First-principles data

At the r²SCAN+rVV10 shifted to the HSE06 gap level, K$_{2}$MnGeSe$_{4}$ in I-42m shows a refractive index at long wavelengths of 2.29, an electronic permittivity of 5.26, a refractive index at 589 nm of 2.44, a birefringence at long wavelengths of 0.221, a birefringence at 589 nm of 0.277 and an onset of direct absorption at 1 per μm of 2.86 eV.
According to r2SCAN meta-GGA, Cu$_{3}$(P$_{2}$O$_{7}$)$_{2}$ in P2$_{1}$/c has a bulk modulus of 38 GPa.